First-principles data

rev-vdW-DF2 predicts that tetragonal Ti3Nb2(001) (I4/mmm, No. 139) (slab thickness = 7.3 Å) has an E_vac − E_F of 3.5 eV.
HSE06 gives monoclinic ZnWO4(010) (P21/c, No. 14) (slab thickness = 7.0 Å) a calculated E_g^dir of 3.640 eV.
GGA-PBEsol gives hexagonal Ti4SiC2Sb (P-6m2, No. 187) an elastic tensor component C33 of 297.6 GPa, an elastic tensor component C44 of 124.0 GPa, a Hill-averaged Poisson ratio of 0.238, a longitudinal sound velocity v_l (polycrystalline) of 7.315 km/s, a transverse elastic wave velocity in the polycrystal of 4.290 km/s and a Debye temperature from elastic constants of 593.9 K.
r²SCAN gives cubic MoMnFeAl (F-43m, No. 216) an E_f of -0.1 eV per atom.